Calculated properties

Q: What does r²SCAN give for Sn on Si's site near Si on Co's site in CoSi2 [Fm-3m] (remark: not checked against measurements)?
A: The formation energy relative to the Sn_Co substitution is -0.39 eV.